Computed values

[r2SCAN] orthorhombic Ba3NiRu2Ir3As6 [F222], +2.4% (100) biaxial strain: DOS within ~0.4 eV of EF = 0.574 states/eV per atom, ΔE vs. the undeformed cell = 11.33 meV/atom, mean in-plane stress σ∥ (positive = tensile) = 3.308 GPa
[WC] In2Ga2Al3P7 [R3m]: calculated min. direct gap = 0.991 eV